DFT results

We ran r²SCAN+U on Y2ZnNiO6 [R-3] and found that its Pugh's ratio B/G is 2.99, its longitudinal sound velocity v_L is 6.31 km/s, its transverse elastic wave velocity v_t is 3.03 km/s, its average speed of sound is 3.41 km/s, its Debye characteristic temperature is 461 K and its amorphous limit of the lattice thermal conductivity is 1.4 W/m-K. When C4H2N5NaO [P2_1/c] is calculated with r²SCAN+SOC, the energy separation of the spin-split valence bands is 0.00 meV, the valence-band spin-splitting coefficient α is 0.00 eV Å, the conduction-band spin splitting is 0.00 meV and the conduction-band spin-splitting coefficient α is 0.00 eV Å. We ran DFT (r2SCAN) on the Mössbauer signal from 121Sb nuclei in Ca2Pt4Sb3Zn [P-4m2] and found that its average isomer shift relative to InSb is 1.96 mm/s. When YInSe2 [R-3m] is calculated with r²SCAN+rVV10, the effective mass of electrons in the (001) plane is 0.50 m_0 and the electron effective mass along c is 6.4 m_0.